Computed values

Within DFT-PBEsol, monoclinic N$_2$TiVZr$_6$ (Cm) (remark: doubtful: the cell and its end members may not have kept one structure) is found to have an alloy formation enthalpy from the C2/m parent compounds Zr$_3$TiN and Zr$_3$VN of 5.173 meV/atom.